Simulation summary

With r2SCAN meta-GGA, we obtain for a Ga atom (with a share of the trapped electrons; neighbours O at 1.85, 1.86 and 1.90 Å; nearest metal Ga at 2.39 Å; 3.2 Å from the defect) at interstitial H (charge -1; as a hydroxyl; nearest metals Ga at 2.5 Å, Ga at 2.5 Å, Ga at 2.5 Å, Zn at 2.6 Å and Ga at 3.2 Å) in a-Ga-Zn-O (cation ratio Ga:Zn = 5:1) (remark: not checked against measurements; a learned potential made the glass; metals trap two of the electrons; without the cell's charged background, about 0.2 eV higher per unit of positive charge; with the core hole its sign may differ) a Ga 1s binding energy shift in the initial-state approximation, relative to the Ga mean in the pristine film of -0.41 eV and an initial-state Ga 1s core-level binding energy shift relative to the same atom in the defect-free structure of -0.12 eV.

Calculations on the water-solvated [Mn(C6H6O7)(H2O)3] complex (octahedral, sextet, ligand bound by 1 alcohol OH and 2 carboxyl O, protonated at carboxyl O and coordinated alcohol O; ligand, in any protonation state: citrate) with B3LYP-D4/C-PCM with 12 explicit outer waters yield a mean length of the Mn–O bonds to the ligand's carboxyl donors of 2.157 Å, a mean bond length from Mn to the ligand's alcohol OH of 2.264 Å, a ⟨r(Mn–OH2)⟩ of 2.220 Å, a number of solute–H···OH₂ hydrogen bonds to the outer waters of 7 and a number of hydrogen bonds donated to the solute by outer-shell water molecules of 6.

Calculations on the reaction O-Si(SiCl3)Cl2* + H2 → O-SiH(SiCl3)Cl* + HCl (co-reactant's ligand exchange; following O-H* + Si2Cl6 → O-Si(SiCl3)Cl2* + HCl; the grafted Si is bonded to one O of the surface; SiCl3 = trichlorosilyl) on α-cristobalite SiO2(101) with 4.9 single silanols per nm² (1.63 nm² cell) with RPBE//r2SCAN+rVV10 (remark: r2SCAN+rVV10 missed its lab check on barriers) yield an E_a (from the adsorbed state) of 2.09 eV, a transition-state energy relative to the separated reactants of 2.14 eV, a transition-state energy relative to the adsorbed products of 1.18 eV and an overall barrier for reaction and desorption, taken as the largest uphill energy difference from any earlier to any later state of 2.14 eV.

Calculations on a shorted parallel-plate capacitor made of (0001)-oriented WZ AlN and (101)-oriented, oxygen-terminated RuO2 electrodes (8 cation planes thick, rutile RuO2 strained to fit the film, single domain, polarized from bottom to top, with one N moved from the film's outermost layer into the electrode at the bottom interface, one per 50 Å², neutral cell, planes counted from the interface that the polarization points away from) with r2SCAN+rVV10 (remark: not checked against measurements; an electrode reconstructed; the vacancy moved or changed its form; the defect may be spread over several sites) yield a layer-averaged cation Bader charge (cation layer 1) of 2.43 e, a layer-averaged cation Bader charge (cation layer 2) of 2.40 e, a layer-averaged cation Bader charge (cation layer 3) of 2.40 e, a layer-averaged cation Bader charge (cation layer 4) of 2.40 e, a layer-averaged cation Bader charge (cation layer 5) of 2.40 e and a layer-averaged cation Bader charge (cation layer 6) of 2.40 e.

Calculations on MoF6 on the unpassivated (10-10) face of wurtzite ZnO (adsorbed without dissociation, 0.75/nm²) with r2SCAN+rVV10 (remark: at best metastable, as a reacted form is lower in r2SCAN+rVV10; a bond of the surface opens) yield a length of the shortest adsorbate-to-surface F-Zn bond of 2.04 Å, a length of the shortest adsorbate-to-surface Mo-O bond of 1.80 Å and a maximum change in Mo–F bond length upon adsorption of 0.234 Å.

With r2SCAN+rVV10//rev-vdW-DF2, we obtain for the reaction Rh(EtCp)(CO)2* → Rh(CO)2* + (EtCp)* on Rh(111) precovered with 1.3 (EtCp) per nm² (surface cell area 1.57 nm²) (remark: the same calculation in rev-vdW-DF2 missed its lab check on clean surfaces' barriers; only an estimate, as no saddle converged; the slab's lower magnetic state isn't used) an activation barrier relative to the adsorbed reactant of 0.88 eV and an E_TS − E(gas-phase reactant) of -3.09 eV.

With r2SCAN on HSE06 geometries, we obtain for a F-on-O substitution next to an Y-on-Zr substitution (F_O–Y_Zr) in monoclinic ZrO2 (P21/c, no. 14) (charge -1, spin 1/2, on the O site with 3 Zr at a mean 2.09 Å, about C1 symmetry, nucleus: Zr with 7 O at 2.06 to 2.25 Å, 3.4 Å from the atom with the most spin) (remark: not checked against measurements) a ⁹¹Zr nuclear quadrupole coupling constant (NQCC) of -26.6 MHz.

Calculations on an O atom (bonded to 4 In; 3.28 Å from the defect) at an O vacancy (charge 0; the missing O was bonded to 3 In; nearest metals In at 1.8 Å, In at 2.0 Å, In at 2.6 Å, In at 3.5 Å and In at 3.8 Å) in In2O3 (amorphous) with r2SCAN meta-GGA (remark: such values missed their lab check; a learned potential made the glass; the structure isn't a minimum in HSE06) yield a ¹⁷O quadrupolar coupling constant C_Q of -2.52 MHz and a η_Q of 0.24.

Calculations on a Cd-on-Ga substitution next to a Fe-on-Ga substitution (Cd_Ga–Fe_Ga) in wurtzite GaN (P63mc, no. 186) (ground-state configuration in each charge state) with DD-r2SCAN (remark: not checked against measurements) yield an Ω_rel at q = 0 of 8.5 Å³, a rate of change of formation energy with (001) in-plane biaxial tensile strain at charge 0 of -141 meV/%, a lowest slope of formation energy vs. tensile strain among defect orientations, uniaxial stress along [100], charge 0 of -68 meV/% and a rate of change of the formation energy with uniaxial-stress tensile strain along [100], q = 0, highest value over orientations of -10 meV/%.

Calculations on the elementary step CH3CH2I* → C2H5* + I* on Ru(0001) precovered with 1.9 cyclopentadienyl groups per nm² (surface cell area 1.59 nm²) with optB88-vdW//rev-vdW-DF2 (remark: the same calculation in rev-vdW-DF2 missed its lab check on clean surfaces' barriers; further bonds break past the saddle) yield an activation barrier relative to the adsorbed reactant of 0.11 eV and a reverse barrier referenced to the products adsorbed separately of 1.40 eV.

With transition-state theory on ωB97M-V//r2SCAN+rVV10, we obtain for the reaction Ge-H* + AlMe3 → Ge-AlMe2* + CH4 (ligand exchange on a hydrogen-ended surface) on Ge(111), with one H on each top Ge atom (1.25 nm² cell) (remark: not checked against measurements) a log10 r (r in s⁻¹ per free site), from the gas phase at 1 Torr and 100 °C of -9.8, a log10 r (r in s⁻¹ per free site), from the gas phase at 1 Torr and 200 °C of -7.8, a log10 r (r in s⁻¹ per free site), from the gas phase at 1 Torr and 300 °C of -6.4, a log10 r (r in s⁻¹ per free site), from the gas phase at 1 Torr and 400 °C of -5.4, a log10 of the rate constant in s⁻¹ from the adsorbed state at 100 °C of -3.5 and a log10 of the rate constant in s⁻¹ from the adsorbed state at 200 °C of -0.3.

With r2SCAN+rVV10, we obtain for a 6-atom Ag cluster on β-Si3N4(10-10) with 4.5 NH2 and 4.5 NH per nm² (lowest flat-lying form) a shortest Ag-Ag distance in the cluster of 2.61 Å, a d_min to surface N of 2.35 Å, a sum of the Bader charges of the cluster atoms of -0.11 e, a total Hirshfeld spin moment of the cluster of 0.0 μ_B and an E_adh (vs. isolated cluster at its as-adsorbed geometry, positive if bound) of 4.19 eV.